Calculated properties

Crystal & Space group & System & Method & Remark & Result \\
\hline
fourth intermediate in the aqueous cleavage of the Ti-O bond of Ti(OH)3-OTi(OH)3 (a cluster model of TiO2) by two HF & - & 3 further explicit waters, etchant at 1 mol/L, its parts already together, a path on which the metal first binds the new group; at this point: with the bond whole and a new group other than water on the metal & B3LYP-D4/C-PCM & - & distance between the central Ti and the leaving O 2.040 Å \\
oxygen vacancy near the a-Al2O3/a-SiO2 interface & - & within a-Al2O3, 4.4 Å beyond interface 1, first shell of 3 Al & TASK & one site in one model; a metastable level in HSE06; includes a wider rearrangement of the stack; not converged with the cell's size; a lower structure may be missing; the same calculation in HSE06 missed its lab check & (+2/+1) charge transition level above the VBM of amorphous Al2O3 3.50 eV \\
amorphous-phase Si2N2O & - & one He atom, at the migration bottleneck of one glass model, inside a ring with 5 Si, 3 N and 2 O members, centred 1.58 Å from the nearest atom before gas insertion, tightest contact 1.99 Å from guest He to host O & transition-state theory on r2SCAN+rVV10 & not checked against measurements; a learned potential made the glass; uncertain by an order of magnitude or more; a real film may be far more permeable & log₁₀ gas permeability in mol·m/(m²·s·Pa), that cell, dilute limit, 25 °C -40.3; log₁₀ gas permeability in mol·m/(m²·s·Pa), that cell, dilute limit, 200 °C -30.3; log₁₀ gas permeability in mol·m/(m²·s·Pa), that cell, dilute limit, 400 °C -25.2; log₁₀ gas permeability in mol·m/(m²·s·Pa), that cell, dilute limit, 900 °C -20.1 \\
InGaZnO4 quenched into the amorphous state at 270 K ps⁻¹ & - & Zn atom (bonded to 4 O; 3.97 Å from the defect) at interstitial H (charge -1; as a hydroxyl; nearest metals Zn at 2.5 Å, Ga at 2.8 Å, In at 2.9 Å, Zn at 3.0 Å and Ga at 3.1 Å) & LAK on r2SCAN geometries & such values missed their lab check; a learned potential made the glass; metals trap two of the electrons, and in HSE06 such forms are almost never as stable as charge +1; includes a lasting rearrangement of the glass & QCC C_Q for Zn-67 20.8 MHz \\
gas-phase dissociative ionization e⁻ + Mo(NtBu)2Me → Mo(NtBu)2 + CH3⁺ + 2 e⁻ & - & - & PBE0-D3(BJ)//ωB97X-D3(BJ) & not checked against measurements; a ground state's spin is unsure & Eth (thermochemical, 0 K) 12.90 eV \\
a-In–Ga–Zn–O with cation ratio In:Ga:Zn = 10:1:1 & - & O atom (bonded to 4 In at 2.16 to 2.29 Å), pristine, quenched model 1 & LAK on r2SCAN geometries & such values missed their lab check; a learned potential made the glass & ¹⁷O C_Q -1.55 MHz \\
Ru(C6H6)(chd) adsorbed on Ru(0001) precovered with 5.0 O per nm² & - & 1.59 nm² cell, chd: 1,3-cyclohexadiene & rev-vdW-DF2 & - & net charge of the adsorbed species by Bader analysis 0.18 e; work-function difference between the surface with and without the adsorbate -1.39 eV; harmonic ν_max of the adsorbate 3108 cm⁻¹ \\
dissociation of Al(CH3CH(CH2)CH3)F* into AlF* and CH3CH(CH2)CH3* on Al-terminated γ-TiAl(110) & - & - & rev-vdW-DF2 & this method missed its lab check; the top lies below the separated reactants or products & forward activation barrier from the adsorbed reactant 0.52 eV \\
amorphous SiO2 with 4.1 OH per nm² & - & H2O adsorbed on a full inhibitor layer of pivalic acid (bound by tBuCOOH + OH* → C5H9O2* + H2O; 2.8 per nm²), 1.45 nm² cell & ωB97M-V//r2SCAN+rVV10 & r2SCAN+rVV10 missed its lab check on layers' densities and losses; one patch of a glass that a learned potential made; the slab has a lower form & molecular adsorption energy, E(surface + molecule) − E(surface) − E(molecule) -0.49 eV \\
free-standing wurtzite (P6_3mc) GaN(11-20) slab with 10 cation layers & - & double-sided HCl adsorption, 1 per side per 29 Å² cell & r2SCAN+rVV10 & not checked against measurements & in-plane surface stress τ in the direction of the 5.19 Å cell vector (positive in tension) -1.01 N/m; tension-positive surface stress at right angles to the cell's 5.19 Å side -1.47 N/m; shear surface stress along the 5.19 Å cell edge (absolute value) 0.00 N/m \\
binding of the C6H4NO2⁻ anion to [Zn(H2O)6]²⁺ yielding [Zn(C6H4NO2)(H2O)4]⁺ + 2 H2O in water & - & ligand, in any protonation state: picolinate & ωB97M-V/SMD//B3LYP-D4 with 12 explicit outer waters & this method missed its lab check; the method's mean absolute error on like measurements is 1.8 log units & log stability constant (log₁₀ K) at 25 °C 7.5; ΔrG° at 25 °C -42.5 kJ mol⁻¹ \\
a 4-atom Al cluster on bare monoclinic HfO2(-111) & - & lowest form found, unreacted with the surface & HSE06+D3(BJ)//r2SCAN+rVV10 & the same calculation in r2SCAN+rVV10 missed its lab check & mean adsorption energy per atom relative to free atoms (positive = exothermic) 2.86 eV; energy cost of dividing into two surface-bound clusters with 2 and 2 atoms 1.35 eV \\
aqueous Si-O scission with HF2⁻ as the etching species (Si(OH)3-OSiH3 cluster for SiO2) & - & 1 M etchant, 4 more waters treated explicitly, associative channel & ωB97M-V/C-PCM//B3LYP-D4 & this method missed its lab check & effective activation Gibbs energy at 25 °C (maximum rise above the lowest preceding minimum, reactants included) 55.6 kJ mol⁻¹; common logarithm of the transition-state theory (TST) rate per bond per second in 1 molar etchant at 25 °C 3.1 \\
wurtzite Al0.67Sc0.33N with 2.08% Mg on the cation sublattice and 2.08% O on the anion sublattice & - & fully relaxed, one Al31Sc16MgN47O SQS, uniform switching through the layered hexagonal (P6_3/mmc) structure & r2SCAN+rVV10 & not checked against measurements & barrier height for polarization switching 77.7 meV per formula unit; ΔE between final and initial polarization states, E_final − E_initial, with dopants kept on their original sites 4.8 meV per formula unit \\
amorphous Ta2O5 with 4.7 OH/nm² & - & reaction O-[C3H9Si]* + Ru(EtCp)2 → O-Ru(EtCp)* + [C3H9Si]EtCp (Ru(EtCp)2 = bis(ethylcyclopentadienyl)ruthenium) at a full inhibitor layer of (dimethylamino)trimethylsilane (bound by SiMe3(NMe2) + H* → SiC3H9* + C2H7N; 3.9 per nm²), less one molecule per cell,, lateral cell area: 1.27 nm² & HSE06-D3(BJ)//r2SCAN+rVV10 & not checked against measurements; a higher saddle may lie on the way; crowded by its periodic images; from a constrained structure, not a true saddle; one patch of a glass that a learned potential made; the slab has a lower form & activation energy from the adsorbed state 3.21 eV \\
amorphous In-Ga oxide (In:Ga = 1:1) & - & In atom (bonded to 6 O; 3.54 Å from the defect) at an O vacancy holding one H (charge -1; as H on metal; the missing O was bonded to 3 In and 1 Ga; nearest metals In at 2.0 Å, Ga at 2.1 Å, In at 2.2 Å, In at 2.4 Å and Ga at 3.2 Å) & LAK on r2SCAN geometries & such values missed their lab check, which had only other elements; a learned potential made the glass; it may ionize in a larger cell; metals trap two of the electrons, and in HSE06 such forms are almost never as stable as charge +1 & ¹¹⁵In quadrupolar coupling constant C_Q 173 MHz \\
GaMe3 adsorbed on amorphous Al2O3 with 7.2 F per nm² & - & coverage 0.90 per nm², intact & rev-vdW-DF2//r2SCAN+rVV10 & not checked against measurements; one small patch, and a learned potential made the glass; the surface is metastable, as it has a lower form; at best metastable, as a reacted form is lower in r2SCAN+rVV10; a bond of the surface opens & energy of adsorption, negative when adsorption is favorable -0.82 eV \\
inward diffusion of B at the Si-terminated tetragonal MoSi2(112) surface & - & 1.2 B atoms/nm², from its most stable site on the surface to that up to 2.15 Å deep & RPBE on rescaled rev-vdW-DF2 geometries & not checked against measurements & zero-point-exclusive overall barrier height 0.24 eV \\
H-terminated Si(001)-(2×1) & - & reaction H* + H* → H2(g) (recombinative desorption) at facing atoms of two dimer rows (Si-H and Ge-H), 2.36 nm² slab cell & rev-vdW-DF2//r2SCAN+rVV10 & not checked against measurements & reaction energy to the separated products 1.97 eV \\
coherent epitaxial Fe film on V(100) & - & - & rev-vdW-DF2 & the same calculation in r2SCAN+rVV10 missed its lab check on wetting & per-atom energy of deposited monolayer 1 relative to the unstrained bulk metal (negative if the film wets the substrate) -0.16 eV; layer-resolved formation energy per atom, ML 2, relative to unstrained bulk metal -0.02 eV; layer-resolved formation energy per atom, ML 3, relative to unstrained bulk metal 0.02 eV; Δγ = (EML/sub − E_sub − N E_bulk)/A -0.29 J/m^2; −E_ads per atom for the first monolayer, relative to free atoms (positive = bound) 5.19 eV; burial energy per atom of the first monolayer, below the substrate's top layer -0.02 eV \\
V_OH defect (one H inside an O vacancy) in a-In-Ga-Zn-O with In:Ga:Zn = 1:3:2 & - & average of 5 sites, each surrounded by 2 Ga + 1 Zn & hybrid DFT (HSE06) & a learned potential made the glass; not checked against measurements & Ea,min of the single hop from H on metal to hydroxyl, q = +1 1.16 eV \\
4H-carborundum & P63mc & molybdenum interstitial defect, 4H polytype, charge state 0 & DFT (r2SCAN) & such values missed their lab check; the frozen core may make Si's shifts 10 to 20% too large & Si 2p core-electron binding energy shift ΔCEBE referenced to defect-free bulk (initial-state model, mean of 3 atoms at a distance of 2.2 Å from the defect centre) 0.26 eV; Si 2p core-electron binding energy shift ΔCEBE referenced to defect-free bulk (initial-state model, mean of 3 atoms at a distance of 2.5 Å from the defect centre) 0.18 eV; Si 2p core-electron binding energy shift ΔCEBE referenced to defect-free bulk (initial-state model, mean of 3 atoms at a distance of 3.7 Å from the defect centre) -0.07 eV; initial-state Si 2p core-level binding energy shift relative to the pristine crystal for an atom 4.0 Å from the defect center -0.19 eV \\
CuAl2 & I4/mcm & interstitial C, under 1 bar each of CH4 and H2, if no compound forms & PBEsol on rescaled r2SCAN geometries & not checked against measurements & common logarithm of the equilibrium C-to-host atom ratio in solid solution at 100 °C -25.9; common logarithm of the equilibrium C-to-host atom ratio in solid solution at 400 °C -12.3; common logarithm of the equilibrium C-to-host atom ratio in solid solution at 800 °C -5.7 \\
amorphous-phase HfSiO4 & - & one N2 molecule, lowest-energy interstitial site of one cell, centre 3.1 Å from the nearest pristine host atom, shortest contact with the host N···Hf 2.71 Å & PBE0-D3(BJ) on r2SCAN+rVV10 geometries & not checked against measurements; a learned potential made the glass; bonds of the glass change & E_sol (vs. free gas, < 0 if bound) -0.37 eV \\